Computed values

Formula	Symmetry	Method	Share of O p in the valence edge [%]
Ba$_{2}$OSe	P4/nmm, #129	DFT (r2SCAN)	28
Ba$_{4}$Cd$_{3}$O$_{4}$S$_{3}$	R3m, #160	DFT (r2SCAN)	80